Calculated properties

| Crystal | Case | Functional | Remark | Intensity-weighted band centre (harmonic) [1/cm] | ν_anh (Morse estimate) [1/cm] | Harmonic frequency with H replaced by D [1/cm] |
|---|---|---|---|---|---|---|
| α-cristobalite SiO2(101) with 4.9 single silanols per nm² | band of the antisymmetric C-H stretch of CH3 bonded to N (the 2nd highest in wavenumber of 3 such; 3 modes per cell) at the reacting site after the step Hf-O-H* + SiH(NMe2)3 → Hf-O-SiH(NMe2)2* + HNMe2 (earlier: HfCl4 binds at O-H and loses Cl as HCl, then H2O replaces the grafted group's Cl with OH, releasing HCl (three times)), 1.6 nm² cell | r²SCAN+rVV10 | such values missed their lab check in r2SCAN+rVV10; the product may have lower forms | 3053 | 2922 | 2261 |